{"compound": "diffusion of the Ru self-interstitial along the Σ5 (210)[001] symmetric tilt grain boundary in CsCl-type RuAl", "method": "PBEsol", "remark": "not checked against measurements; the defect's lowest form includes an antisite, and might come apart", "defect segregation energy, E_seg, from the RuAl bulk to the boundary (negative for attraction) [eV]": -3.17}